## Si(100)-(2×1), with one H on each dimer atom, reaction Si-H* + Sn(NMe2)4 → Si-Sn(NMe2)3* + HNMe2 (ligand exchange on a hydrogen-ended surface), 1.18 nm² cell
r2SCAN+rVV10 results
remark: not checked against measurements
activation energy with respect to the adsorbed reactant: 0.51 eV
TS energy vs. separated reactants: -0.14 eV
barrier for the back reaction of the adsorbed products: 1.12 eV
overall kinetic barrier for reaction and desorption (largest cumulative climb between any state and a later one): 0.51 eV

## methyl-terminated amorphous SiO2 with residual OH (2.8 Si-CH3 and 1.4 OH per nm²), a model of SiOCH, reaction O-H* + MoCl5 → O-MoCl4* + HCl, 1.45 nm² surface unit cell
HSE06-D3(BJ)//r2SCAN+rVV10 results
remark: r2SCAN+rVV10 missed its lab check on barriers; one patch of a glass that a learned potential made; the slab may have a lower form
energy barrier with respect to the adsorbed state: 0.65 eV
apparent activation energy relative to the separated reactants: -0.22 eV